{"formula": "As2TeSe2", "sg": "R-3m", "case": "temperature: 600, doping: 20", "xc": "r2SCAN", "ratio of the best axis's power factor to that of a mix of grains, with electrons": 1.27}
{"formula": "GaSrSiH", "sg": "P3m1", "case": "temperature: 600, doping: 20", "xc": "r2SCAN", "ratio of the best axis's power factor to that of a mix of grains, with electrons": 1.30}